{"formula": "CrB-type CaSi", "case": "(001) face, 7.7 Å thin film", "xc": "PBEsol", "E_surf [J m-2]": 0.9}
{"formula": "wurtzite GaN", "case": "(101̄0) face, 8.3 Å thin film", "xc": "PBEsol", "E_surf [J m-2]": 1.8}
{"formula": "TiMo", "sg": "Cmmm, no. 65", "case": "(010) face, 11.6 Å thin film", "xc": "r²SCAN", "E_surf [J m-2]": 2.3}
{"formula": "TiSiO4", "sg": "I41md", "case": "(110) surface, 8.8 Å film", "xc": "revPBE", "remark": "doubtful: it includes the strain energy of another functional's geometry", "E_surf [J m-2]": 0.5}
{"formula": "SrCuSb", "sg": "P6₃/mmc, no. 194", "case": "(112̄0) face, 6.7 Å thin film", "xc": "WC", "E_surf [J m-2]": 1.1}
{"formula": "K2TiF6", "sg": "P-3m1", "case": "(10-10) surface, 9.9 Å film", "xc": "r²SCAN", "E_surf [J m-2]": 0.2}
{"formula": "MgCrO₄", "sg": "I4₁/amd, no. 141", "case": "(110) face, 7.0 Å thin film", "xc": "PBEsol", "remark": "doubtful", "E_surf [J m-2]": 0.6}
{"formula": "In₂Bi", "sg": "P6̄m2, no. 187", "case": "(112̄0) face, 8.1 Å thin film", "xc": "LDA", "remark": "doubtful: it includes the strain energy of another functional's geometry", "E_surf [J m-2]": 0.4}
{"formula": "IrCo", "sg": "C2/m", "case": "(001) surface, 12.9 Å film", "xc": "MACE-MPA-0 (machine-learned potential)", "E_surf [J m-2]": 2.7}
{"formula": "C49 HfGe₂", "case": "(001) face, 9.4 Å thin film", "xc": "r2SCAN+rVV10", "remark": "doubtful: it includes the strain energy of another functional's geometry", "E_surf [J m-2]": 1.4}
{"formula": "Ni2MnGa", "sg": "I4/mmm", "case": "(100) surface, 7.5 Å film", "xc": "MACE-MPA-0 (machine-learned potential)", "E_surf [J m-2]": 1.8}
{"formula": "TiNiSi₄", "sg": "R3̄m, no. 166", "case": "(112̄0) face, 5.5 Å thin film", "xc": "PBE", "remark": "doubtful: it includes the strain energy of another functional's geometry", "E_surf [J m-2]": 1.5}
{"formula": "CdZnSSe", "sg": "P3m1", "case": "(11-20) surface, 6.1 Å film", "xc": "r²SCAN", "remark": "doubtful: it includes the strain energy of another functional's geometry", "E_surf [J m-2]": 0.3}
{"formula": "ordered Sn₀.₅Si₀.₅O₂", "sg": "C222₁, no. 20", "case": "(110) face, 15.3 Å thin film", "xc": "SevenNet-0 (machine-learned potential)", "E_surf [J m-2]": 0.5}
{"formula": "CsMoFeP2", "sg": "I-4m2", "case": "(100) surface, 5.9 Å film", "xc": "PET-OMat-S (machine-learned potential)", "E_surf [J m-2]": 1.0}
{"formula": "Cu3Au-type MnNi₃", "case": "(111) face, 6.2 Å thin film", "xc": "MEAM (force field)", "E_surf [J m-2]": 1.6}
{"formula": "TiNbCN", "sg": "R3m", "case": "(11-20) surface, 6.2 Å film", "xc": "PBE", "E_surf [J m-2]": 2.8}
{"formula": "Hg₂ZnTe₃", "sg": "Imm2, no. 44", "case": "(010) face, 6.9 Å thin film", "xc": "PBE", "E_surf [J m-2]": 0.1}
{"formula": "Hf₅ZrN₆", "sg": "P6̄2m, no. 189", "case": "(101̄0) face, 14.2 Å thin film", "xc": "r²SCAN", "remark": "doubtful: it includes the strain energy of another functional's geometry", "E_surf [J m-2]": 2.7}
{"formula": "wurtzite ZnSe", "case": "(112̄0) face, 7.9 Å thin film", "xc": "LDA", "E_surf [J m-2]": 0.5, "measured": "ZnSe (F-43m): surface energy 0.6 J/m² ((110) face, fracture energy, fracture experiments)"}
{"formula": "Al₃P₂As", "sg": "I4̄m2, no. 119", "case": "(100) face, 5.9 Å thin film", "xc": "PET-OMat-S (machine-learned potential)", "E_surf [J m-2]": 0.9}
{"formula": "SnCdTe₂", "sg": "R3̄m, no. 166", "case": "(112̄0) face, 8.7 Å thin film", "xc": "optB88-vdW", "remark": "doubtful: it includes the strain energy of another functional's geometry", "E_surf [J m-2]": 0.4}
{"formula": "zinc-blende CdSe", "case": "(110) face, 12.9 Å thin film", "xc": "PBEsol", "E_surf [J m-2]": 0.3}
{"formula": "Te", "sg": "Cmmm, no. 65", "case": "(100) face, 11.3 Å thin film", "xc": "PET-OMAD-S (machine-learned potential)", "E_surf [J m-2]": 0.3}